DFT results

formula & symmetry & case & theory & remark & result \\
\hline
W2SeTe3 & P-3m1 & neutral W-on-Te antisite (site 1 of 3), 48-atom cell & r²SCAN+rVV10 & doubtful & M_tot per cell 0.222 μ_B; maximum local spin moment 0.053 μ_B \\
wurtzite-derived MgGeN2 & - & substitutional B on the Ge site, 1 in 8 & rev-vdW-DF2 & - & M_tot per cell 1 μ_B; maximum local spin moment 0.278 μ_B \\
cubic Sc2O3 & Ia-3 & substitutional W on the Sc site (site 1 of 2), 1 in 16 & DFT-PBEsol & - & M_tot per cell 3 μ_B \\
FeSb2Se4 & P-1 & substitutional P on the Se site (site 2 of 4), 1 in 16 & hybrid DFT (HSE06) & not the ground state & M_tot per cell 7.123 μ_B; maximum local spin moment 3.366 μ_B \\
orthorhombic CaF2 & - & neutral F self-interstitial, 48-atom cell & DFT-PBEsol & - & M_tot per cell 1 μ_B; maximum local spin moment 0.447 μ_B \\
MgZn2S3 & P63mc & neutral Zn vacancy defect (site 2 of 2), 36-atom cell & DFT (r2SCAN) & - & M_tot per cell 2 μ_B; maximum local spin moment 0.338 μ_B \\
brownmillerite-type Ca2Al2O5 & - & substitutional Bi on the Ca site, 1 in 8 & DFT-PBEsol & - & M_tot per cell 1 μ_B; maximum local spin moment 0.146 μ_B \\
BaTiO3 & Pm & neutral Ba vacancy defect, 30-atom cell & DFT-PBEsol & doubtful: the moment doesn't fit the electron count, so bands are partly filled on this k-mesh & M_tot per cell 1.074 μ_B; maximum local spin moment 0.091 μ_B \\
α-TeO2 & P41212 & substitutional Bi on the Te site, 1 in 8 & LDA+U & doubtful & M_tot per cell 0.001 μ_B; maximum local spin moment 0.000 μ_B \\
tetragonal CaCl2 & - & substitutional In on the Ca site, 1 in 8 & rMS-RPBEl & - & M_tot per cell 1 μ_B; maximum local spin moment 0.464 μ_B \\
MnO & R-3m & neutral O vacancy, under -3.6% of biaxial strain in the (0001) plane, 28-atom cell & DFT (LDA) & - & M_tot per cell 0.000 μ_B; maximum local spin moment 4.554 μ_B \\
CaAgF4 & C2/c & neutral F self-interstitial, 24-atom cell & MS0 & - & M_tot per cell 1 μ_B; maximum local spin moment 0.611 μ_B \\